Simulation summary

Crystal & Space group & Method & Result \\
\hline
MgHfZrAg & P4mm & MACE-MPA-0 (machine-learned potential) & ΔEf -0.12 eV/atom \\
C & R-3m & r2SCAN+rVV10 & a-axis length 2.455 Å; c lattice constant 20.50 Å \\